Computed values

r2SCAN meta-GGA predicts that MoMnSb (space group F-43m) has an unscreened intraband plasma energy of 2.13 eV, a lowest plasmon energy of 8.96 eV, a total solar absorptance of an opaque surface of 44 %, a fraction of daylight transmitted by a 10-nm-thick film of 22 % and an average interband contribution to Im(ε) in the 800–2500 nm range of 39.

r2SCAN+rVV10 gives La6GeSe5 (space group C2/m) an unscreened intraband plasma energy of 4.23 eV, a lowest plasmon energy of 1.49 eV, a spectral width of the transmission window above the plasmon of 0.00 eV, a total solar absorptance of an opaque surface of 56 %, a fraction of daylight transmitted by a 10-nm-thick film of 60 % and an energy width ΔE of the hyperbolic window of 0.00 eV.

r2SCAN meta-GGA predicts that CaZn4Sn3 (space group P4/mmm) has an unscreened intraband plasma energy of 4.34 eV, a lowest principal unscreened plasma frequency of 3.49 eV, a lowest plasmon energy of 12.62 eV, a total solar absorptance of an opaque surface of 37 %, a fraction of daylight transmitted by a 10-nm-thick film of 18 % and an energy width ΔE of the hyperbolic window of 0.00 eV.

r2SCAN meta-GGA predicts that ZrAgZn17 (space group R3m) has an unscreened intraband plasma energy of 3.50 eV, a lowest principal unscreened plasma frequency of 3.22 eV, a lowest plasmon energy of 12.42 eV, a −ε1/ε2 at 633 nm of 0.06, a total solar absorptance of an opaque surface of 33 % and a fraction of daylight transmitted by a 10-nm-thick film of 11 %.